DFT results

| compound | space group | system | functional | remark | result |
|---|---|---|---|---|---|
| MoOI2* → MoOI* + I* on Mo(110) precovered with 10.7 O/nm² | - | 1.12 nm² of surface per periodic cell | harmonic transition-state theory on RPBE//rev-vdW-DF2 | the layer rearranges into a higher form than its reference, and a lower one may exist; an adsorbed state may be short-lived; the layer has a lower arrangement that the search missed; the barrier may be too high, as the path starts above the reactants' lowest state; no saddle, and the path may rise further | log10 of the forward rate constant in s⁻¹ at 200 °C -9.7; log10 of the forward rate constant in s⁻¹ at 300 °C -5.9; log10 of the forward rate constant in s⁻¹ at 400 °C -3.2 |
| regular Al-O bond near the interface of Al2O3 on Ga-terminated GaAs(001) | - | 1.2 Å into the amorphous Al2O3 from interface 1, the upper cation-terminated (001) face of GaAs against Al2O3, total charge 0, reaction: Al-O + HF → Al-F + H-O | r2SCAN | one path at one site in one model; the bonds that change differ from those named; may include a change elsewhere in the stack; not checked against measurements | activation energy of the reverse reaction 1.58 eV |
| free pair of neutral calcium and hafnium atoms | - | lowest-energy state found, zero impact parameter, as a function of c.m. collision energy | scalar-relativistic CCSD(T) | not checked against measurements | apsis of the collision at 300 eV 0.838 Å; apsis of the collision at 1000 eV 0.605 Å |
| clean Co(0001) surface | - | reaction Ru(tmm)(CO)3 → Ru(tmm)(CO)2* + CO* (Ru(tmm)(CO)3 = tricarbonyl(trimethylenemethane)ruthenium) at a full inhibitor layer of aniline (bound by aniline → C6H6N* + ½ H2; 2.0 per nm²), 1.47 nm² supercell, gas pressure 10 Pa | transition-state theory on rev-vdW-DF2//r2SCAN+rVV10 | not checked against measurements; from a constrained structure, not a true saddle; the inhibitors move aside, over an unknown barrier; the top may be a constrained point on the way into the layer; with estimated vibrations | log10(net TOF / s⁻¹) at 150 °C, without competing reactions -5.3; log10(net TOF / s⁻¹) at 250 °C, without competing reactions -4.6; log10(net TOF / s⁻¹) at 350 °C, without competing reactions -4.1 |
| InGaZnO4 (amorphous) | - | Ga atom (bonded to 4 O at 1.83 to 1.93 Å) (the higher in coupling of 2 such), pristine, quenched model 3 | HSE06 on r2SCAN geometries | such values missed their lab check; a learned potential made the glass | ⁷¹Ga QCC (C_Q) 17.0 MHz |
| a-InGaO (In:Ga = 1:2) | - | O atom (neighbours Ga at 1.86 Å (which has 5 O), Ga at 1.90 Å (5 O), In at 2.12 Å (4 O); 3.18 Å from the defect) at an O vacancy (charge +1; the missing O was bonded to 1 In and 3 Ga; nearest metals In at 2.0 Å, Ga at 2.1 Å, Ga at 2.2 Å, Ga at 2.4 Å and Ga at 3.1 Å) | LAK on r2SCAN geometries | a learned potential made the glass; this form is never the stable one in HSE06 | integrated s spin density within the atom's PAW sphere 0.010 electrons; atomic p spin population (PAW sphere) 0.067 electrons |
| bare β-Ga2O3 (010) surface | - | surface Ga atom (bonded to 3 O, and to N of the adsorbate; 0.1 Å below the adsorbate-free surface's top heavy atom) beside the adsorbed product of the step SiMe3(NMe2) → SiMe3* + NMe2*, adsorbed at a surface density of 0.73 × 10¹⁴ per cm² | PBEsol ΔSCF on r2SCAN+rVV10 geometries | its lab check passed, but had no case like this; the surface is metastable, as it has a lower form; its calibration, in a metal, may not carry over; the product may have lower forms | Ga 2p3/2 core-electron binding energy (CEBE) from the adsorbate-free substrate's vacuum level on a scale anchored to one measured line 1122.69 eV |
| substitutional Sn at the Ru site 0.2 Å below the Ru/Si-terminated (110) surface of CsCl-type RuSi | - | Sn shifts off the site during geometry optimization | rev-vdW-DF2 | this method missed its lab check on pure metals | ΔE_sub for host + α-Sn(s) → Sn-substituted host + Ru(s) 1.15 eV; energy change on moving the impurity to this site from an equivalent site 4.2 Å below the surface -3.62 eV |
| wurtzite BeO | No. 186 | P_Be center | DD-RSH-CAM | - | maximum stable charge state 3 e; lower limit of the stable charge states -3 e |
| amorphous-phase ZrF4 | - | top Zr atom (originally bonded to 6 F) carrying 2 Cl (the surface has 2 F fewer), simulation cell with a 1.39 nm² cross-section parallel to the surface | r2SCAN+rVV10 | a state may be metastable; one site of one small amorphous model | Bader charge of the Zr atom 2.72 e; combined Bader charge of the ligands -1.15 e; displacement of the Zr atom away from the surface -0.09 Å; shortest Zr-surface bond distance, d_min 2.05 Å; remaining back-bond count of the Zr atom to the surface 5 |
| complexation reaction [PtCl4(H2O)2] + Cl⁻ ⇌ [PtCl5(H2O)]⁻ + H2O in aqueous solution | - | - | ωB97M-V/SMD//B3LYP-D4 with no outer waters | this method missed its lab check; the method's mean absolute error on like measurements is 8.1 log units | decadic logarithm of the complexation constant at 25 °C 12.7; ΔG° of reaction at 25 °C -72.8 kJ mol⁻¹ |
| Cl-covered Si(110) | - | reaction GeH2(g) + Cl* → GeH2Cl* (insertion in a surface bond) at a surface Si atom, cell cross-section 1.25 nm² parallel to the surface | ωB97M-V//r2SCAN+rVV10 | not checked against measurements; includes the strain of a crowded layer | pre-reaction adsorption energy, negative when bound -0.41 eV; energy change on going from the separated reactants to the product -0.19 eV |
| adsorbed TiBr4 on the Si termination of C49-TiSi2(021) (indexed with a < c < b) | - | - | RPBE//rev-vdW-DF2 | the same calculation in rev-vdW-DF2 missed its lab check; some starts fell apart, so it may be short-lived | surface binding energy of the adsorbate, Eb (negative if bound) 0.25 eV; formation energy E_f with respect to solid titanium and gaseous HBr and H2 -4.51 eV |
| gas-phase reaction [SbF3]2 → 2 SbF3 | - | - | a collision-limit estimate on ωB97M(2)//PBE0-D3(BJ) | not checked against measurements; the dimer is a loose pair | log10 k∞ (s⁻¹), upper bound, 200 °C 12.6 |
| dissociation of adsorbed Ir(CH2CHCCH2) into Ir* and CH2CHCCH2* on Ir(111) | - | - | RPBE//rev-vdW-DF2 | this method puts whole depositions too far uphill | reaction energy E_rxn, non-interacting separate adsorbates 0.15 eV |
| amorphous mixed oxide of indium, gallium and zinc in the atomic proportions 2:1:1 | - | Ga atom (bonded to 4 O; 2.74 Å from the defect) at an O vacancy holding one H (charge +1; as H on metal; the missing O was bonded to 1 In and 2 Ga; nearest metals In at 1.9 Å, Ga at 2.4 Å, Ga at 2.7 Å, Zn at 3.2 Å and Zn at 3.3 Å) | r2SCAN | not checked against measurements; a learned potential made the glass; without the cell's charged background, about 0.2 eV higher per unit of positive charge; with the core hole its sign may differ | Ga 1s binding energy shift in the initial-state approximation, relative to the Ga mean in the pristine film -0.09 eV; ΔEB(Ga 1s, initial state) with respect to the same site in the defect-free cell 0.06 eV |
| clean Ru(0001) surface | - | inhibitor layer of butylphosphonic acid (bound by BuPO3H2 → PC4H10O3* + ½ H2), cell footprint 1.57 nm² | RPBE//r2SCAN+rVV10 | r2SCAN+rVV10 missed its lab check on layers' densities and losses | coverage-dependent reaction energy per added molecule (0 to 0.6 molecules per nm²) -0.39 eV; coverage-dependent reaction energy per added molecule (0.6 to 1.3 molecules per nm²) -0.72 eV; coverage-dependent reaction energy per added molecule (1.3 to 1.9 molecules per nm²) -0.44 eV; coverage-dependent reaction energy per added molecule (1.9 to 2.5 molecules per nm²) -0.26 eV; coverage-dependent reaction energy per added molecule (2.5 to 3.2 molecules per nm²) 0.02 eV; coverage-dependent reaction energy per added molecule (3.2 to 3.8 molecules per nm²) -0.04 eV |
| the gas-phase dissociation COCl2 → CCl2 + O | - | - | ωB97M-V//ωB97X-D3(BJ) | not checked against measurements | bond dissociation energy D_0 7.18 eV |
| cubic Al1 Ru1 | No. 221 | W_Al at the (110) APB, fault vector 1/2[1-11], slid laterally off the ideal configuration | PBEsol on r2SCAN geometries | not checked against measurements | segregation energy at the site closest to the fault plane (negative = bound) 0.282 eV; minimum segregation energy among sites near the fault, negative if attractive 0.021 eV |
| gaseous SF3 | - | name: sulfur trifluoride | ωB97X-D3(BJ) | - | stockholder (Hirshfeld) charge on S 0.43 e; minimum Hirshfeld charge on a single F atom -0.18 e; maximum Hirshfeld atomic charge q_max(F) -0.07 e; Hirshfeld atomic spin population of sulfur 0.68; minimum Hirshfeld atomic spin population ρs(F) 0.08; highest Hirshfeld atomic spin density on any F atom 0.12 |
| amorphous In-Ga-Zn oxide (In:Ga:Zn = 5:1:6) | - | O atom (bonded to 3 In and 1 Zn; 3.36 Å from the defect) at an O vacancy holding one H (charge +1; as H on metal; the missing O was bonded to 1 In and 3 Zn; nearest metals Zn at 1.8 Å, In at 2.1 Å, Zn at 2.4 Å, Zn at 2.4 Å and In at 3.6 Å) | HSE06 on r2SCAN geometries | such values missed their lab check; a learned potential made the glass | ¹⁷O quadrupole coupling constant (C_Q) 2.69 MHz |
| free pair of neutral cobalt and rubidium atoms | - | lowest electronic state found, classical scattering, repulsive part of the potential, vs. center-of-mass energy | scalar-relativistic MP2 | not checked against measurements; far from CCSD(T), as second order isn't enough | σm at 100 eV 3.63 Å²; σm at 300 eV 2.34 Å²; σm at 1000 eV 1.33 Å²; σm at 3000 eV 0.678 Å² |
| the reaction CH3OH* → CH3O* + H* on Rh(111) precovered with 6.0 Cl per nm² | - | 1.01 nm² cell | r2SCAN+rVV10//rev-vdW-DF2 | not checked against measurements; the slab's lower magnetic state isn't used | reaction energy E_rxn, non-interacting separate adsorbates 0.48 eV |
| amorphous SiO2 film surface with an areal OH density of 4.1/nm² | - | reaction [CH2O3S]H* + RuO4 → [CH2O3S]ORuO2(OH)* at a full inhibitor layer of methanesulfonic acid (bound by MeSO3H + OH* → CH3SO3* + H2O; 3.4 per nm²), less one molecule per cell,, cell footprint 1.45 nm² | r2SCAN+rVV10 | not checked against measurements; an unconfirmed saddle; one patch of a glass that a learned potential made; the slab has a lower form | TS energy relative to separated reactants 0.85 eV; energy barrier with respect to the adsorbed state 1.47 eV |